With PBEsol ΔSCF on r2SCAN+rVV10 geometries, we obtain for an N atom (in C16H36MgN4; bonded to H and 2 C; donating an H bond to O; one of 2 alike) of reacted bis(N,N'-diisopropylacetamidinato)magnesium (turned into C16H36MgN4 (with H2 from the slab, on O)) on low-cristobalite SiO₂ (101) facet terminated by single silanols at 4.9/nm² (adsorption density 0.61 nm⁻²) (remark: not checked against measurements; other products may be lower) a core-level N 1s binding-energy shift (relative to N bonded to 2 C and Mg in gaseous Mg(iPr-amd)2) of 2.18 eV.

Calculations on an N atom (in C2H11AlHfN3; bonded to H, Al and Hf; donating an H bond to N) of the adsorbed product of the step Hf-N-H* + AlMe3 → Hf-N-AlMe2* + CH4 (earlier: HfCl4 binds at N-H and loses Cl as HCl, then NH3 replaces the grafted group's Cl with NH2, releasing HCl (three times)) on β-Si₃N₄(0001) (6.0 NH₂/nm², 6.0 NH/nm²) (adsorption density 0.67 nm⁻²) with PBEsol ΔSCF on r2SCAN+rVV10 geometries (remark: not checked against measurements; the product may have lower forms) yield a shift in N 1s core ionisation energy relative to nitrogen attached to 3 H in NH₃ gas of -5.99 eV.